TiO2, (100) film, about 9 Å thick, with S for the outermost O by DFT (PBE) -> electron affinity (EA) 6.06 eV
InGa5N6 (space group P31m), (10-10) surface, 9.7 Å film by HSE06@PBE -> E_vac − E_VBM 6.78 eV
TiSn2O6 (space group C2) by MACE-MPA-0 (machine-learned potential) -> formation energy -2.17 eV per atom
MoSTe, Sb substituting for Te (Sb_Te) in a sheet, x_Sb = 8.33% by DFT (PBE) -> thickness between the outermost atoms 3.420 Å, average distance from the dopant site to its 3 nearest neighbors 2.789 Å, per-atom area change ΔA/A0 0.595 %
TaNbN (space group P4/nmm, tetragonal), (100) facet, 7.9 Å thick by DFT (PBE) -> mean nearest-neighbour distance 2.131 Å, slab thickness d between the centres of the outermost atoms 6.580 Å, shortest interatomic distance d_min 2.007 Å
SnSi11 (space group Cm), neutral Sn-on-Si antisite (site 7 of 11), 36-atom cell, Si-rich by DFT (PBE) -> defect formation energy -1.11 eV
ZrVF6 (space group I4/mmm, tetragonal), W substituting for vanadium (W_V), site fraction 1/4 by DFT (PBEsol) -> lattice parameter a 5.745 Å, c-axis length 8.117 Å, average distance from the dopant site to its 6 nearest neighbors 2.039 Å, relative change in mean atomic volume 1.706 %
zinc blende gallium nitride, (110) facet, 6.4 Å thick by PET-OMat-S+D3(BJ) (machine-learned potential) -> surface energy per unit area 2.11 J m⁻²
LaSeBr (space group Pnma, orthorhombic), (010) facet, 6.8 Å thick by DFT (PBE) -> surface energy per unit area 0.14 J m⁻²
Li4Zn4As3P (space group P-43m, cubic) by HSE06 hybrid DFT (remark: doubtful: it includes the strain energy of another functional's geometry) -> mixing energy relative to LiZnP and LiZnAs in the F-43m structure 3.343 meV/atom
indium antimonide (InSb), (110) film, ≈9-Å-thick layer by r2SCAN meta-GGA -> E_vac − E_VBM 4.81 eV
In2GaAlO6 (space group R3, rhombohedral), Hg substituting for Al (Hg_Al), site fraction 1/4 by DFT (PBE) -> lattice parameter a 5.338 Å, c-axis length 14.15 Å, average distance from the dopant site to its 6 nearest neighbors 2.306 Å, relative change in mean atomic volume 5.446 %
LuCu5 (space group F-43m, cubic), neutral Cu-on-Lu antisite (Cu_Lu), supercell of 24 atoms, under lutetium-rich conditions by PBE+D3 (remark: doubtful: it includes the strain energy of another functional's geometry) -> defect formation energy 2.79 eV
GaAlAsP (space group Cm, monoclinic), (010) facet, 17.7 Å thick by HSE06@PBE -> calculated lowest direct band-gap energy E_dir 2.209 eV
Ga4TeSeS2 (space group P3m1, trigonal), neutral Ga vacancy (V_Ga) (site 3 of 4), cell size N_atoms = 32 by optB86b-vdW (remark: doubtful: the moment doesn't fit the electron count, so bands are partly filled on this k-mesh) -> net μ_spin per cell 0.564 μ_B, max. atomic spin moment ms 0.038 μ_B
Mg8S7Se (space group P3m1, trigonal), neutral Mg vacancy (V_Mg) (site 4 of 8), cell size N_atoms = 48 by DFT (PBE) -> average outward breathing displacement of the defect's nearest neighbours 0.090 Å, largest displacement of a host atom 0.095 Å
Al6TeSe3S2, sheet by DFT (PBE) (remark: doubtful) -> E_vac − E_VBM 5.84 eV
Mg4AsCl5 (space group P31m, trigonal), Br substituting for Cl (Br_Cl) (site 2 of 2), site fraction 1/15 by PBE0@PBE -> calculated largest energy gap near the Fermi level 4.238 eV, calculated HOMO-LUMO gap 4.238 eV
Hf2Zr2CN3 (space group R3m, rhombohedral), (11-20) facet, 4.8 Å thick by PET-OMat-S (machine-learned potential) -> surface energy per unit area 2.76 J m⁻²
YRu3AlSi (space group P-6m2, hexagonal), neutral Ru-on-Al antisite (Ru_Al), cell size N_atoms = 36 by r2SCAN meta-GGA -> N(E) within ~0.4 eV of EF 0.887 states/eV per atom
HfTiSi2 (space group P21/m), (010) surface, 5.5 Å film by DFT-LDA -> surface energy per unit area 2.22 J m⁻²
hexagonal nickel selenide by PW91 -> N(E) within ~0.2 eV of EF 0.706 states/eV per atom, mean carrier speed at the Fermi energy 3.715 10⁵ m/s
CoCuAl (space group F-43m, cubic), (110) facet, 7.7 Å thick by DFT (PBEsol) -> mean nearest-neighbour distance 2.350 Å, slab thickness d between the centres of the outermost atoms 5.711 Å, shortest interatomic distance d_min 2.311 Å
WSTe, neutral S vacancy in a sheet, 36-atom cell by HSE06@PBE -> calculated largest energy gap near the Fermi level 1.321 eV, calculated HOMO-LUMO gap 1.321 eV